| compound | space group | theory | remark | energy of mixing from ZnSiN2 and MgSiN2 in the Pna21 structure [meV/atom] |
|---|---|---|---|---|
| MgZn3Si4N8 | P1, no. 1 | B3LYP | doubtful: it includes the strain energy of another functional's geometry | -2.764 |